compound	symmetry	system	theory	remark	result
YLa	P-3m1	-	DFT-r2SCAN	-	Drude plasma energy (mean over directions) 3.390 eV; Drude plasma energy (in the basal plane) 3.125 eV; Drude plasma energy (along c) 3.865 eV; resistivity times mean free path, ρλ (mean over directions) 12.85 10⁻¹⁶ Ω m²; resistivity times mean free path, ρλ (in the basal plane) 16.29 10⁻¹⁶ Ω m²; resistivity times mean free path, ρλ (along c) 9.035 10⁻¹⁶ Ω m²
PtIrSi	P4/nmm	-	DFT-PBEsol	-	Drude plasma energy (mean over directions) 4.719 eV; Drude plasma energy (in the basal plane) 4.813 eV; Drude plasma energy (along c) 4.526 eV; resistivity times mean free path, ρλ (mean over directions) 11.55 10⁻¹⁶ Ω m²; resistivity times mean free path, ρλ (in the basal plane) 11.19 10⁻¹⁶ Ω m²; resistivity times mean free path, ρλ (along c) 12.35 10⁻¹⁶ Ω m²
AuPd2Sn2Sb	R-3m	on the lattice of AuIn2Sn2Sb	DFT-r2SCAN	-	Drude plasma energy (mean over directions) 4.492 eV; Drude plasma energy (in the basal plane) 4.892 eV; Drude plasma energy (along c) 3.559 eV; resistivity times mean free path, ρλ (mean over directions) 17.78 10⁻¹⁶ Ω m²; resistivity times mean free path, ρλ (in the basal plane) 16.55 10⁻¹⁶ Ω m²; resistivity times mean free path, ρλ (along c) 20.89 10⁻¹⁶ Ω m²
BaNa2La	P4/mmm	-	DFT-PBEsol	-	Drude plasma energy (mean over directions) 3.081 eV; Drude plasma energy (in the basal plane) 3.491 eV; Drude plasma energy (along c) 2.028 eV; resistivity times mean free path, ρλ (mean over directions) 17.94 10⁻¹⁶ Ω m²; resistivity times mean free path, ρλ (in the basal plane) 14.35 10⁻¹⁶ Ω m²; resistivity times mean free path, ρλ (along c) 35.92 10⁻¹⁶ Ω m²
ZrTiV4	F-43m	-	DFT-PBEsol	-	Drude plasma energy (mean over directions) 4.083 eV; resistivity times mean free path, ρλ (mean over directions) 7.218 10⁻¹⁶ Ω m²; Poisson's ratio (Hill average) 0.489
BaGa2	I41/amd	-	DFT-r2SCAN	doubtful	Drude plasma energy (mean over directions) 2.759 eV; Drude plasma energy (in the basal plane) 2.673 eV; Drude plasma energy (along c) 2.924 eV
AuCu4In	P3m1	-	DFT-r2SCAN	-	Drude plasma energy (mean over directions) 6.849 eV; Drude plasma energy (in the basal plane) 6.685 eV; Drude plasma energy (along c) 7.166 eV; resistivity times mean free path, ρλ (mean over directions) 10.64 10⁻¹⁶ Ω m²; resistivity times mean free path, ρλ (in the basal plane) 10.48 10⁻¹⁶ Ω m²; resistivity times mean free path, ρλ (along c) 10.97 10⁻¹⁶ Ω m²
HfZr2Zn3	P4/mmm	-	DFT-PBEsol	doubtful	Drude plasma energy (mean over directions) 1.806 eV; Drude plasma energy (in the basal plane) 1.875 eV
MgSn2	P-62m	on the lattice of MgIn2	DFT-r2SCAN	-	Drude plasma energy (mean over directions) 7.790 eV; Drude plasma energy (in the basal plane) 7.971 eV; Drude plasma energy (along c) 7.413 eV; resistivity times mean free path, ρλ (mean over directions) 9.391 10⁻¹⁶ Ω m²; resistivity times mean free path, ρλ (in the basal plane) 9.218 10⁻¹⁶ Ω m²; resistivity times mean free path, ρλ (along c) 9.757 10⁻¹⁶ Ω m²
La3CAs	Pm-3m	-	DFT-PBEsol	-	Drude plasma energy (mean over directions) 4.352 eV; resistivity times mean free path, ρλ (mean over directions) 13.50 10⁻¹⁶ Ω m²; Poisson's ratio (Hill average) 0.269; longitudinal speed of sound in a polycrystal 4.235 km/s; transverse speed of sound in a polycrystal 2.381 km/s; elastic Debye temperature 267.9 K
BaSrZn2SiSn	P3m1	-	DFT-r2SCAN	doubtful	Drude plasma energy (mean over directions) 2.057 eV; Drude plasma energy (in the basal plane) 2.444 eV; Drude plasma energy (along c) 0.867 eV; resistivity times mean free path, ρλ (along c) 180.0 10⁻¹⁶ Ω m²
CaAuCu4	F-43m	-	DFT-PBEsol	-	Drude plasma energy (mean over directions) 5.117 eV; resistivity times mean free path, ρλ (mean over directions) 11.92 10⁻¹⁶ Ω m²; Poisson's ratio (Hill average) 0.353; longitudinal speed of sound in a polycrystal 4.186 km/s; transverse speed of sound in a polycrystal 1.993 km/s; elastic Debye temperature 273.7 K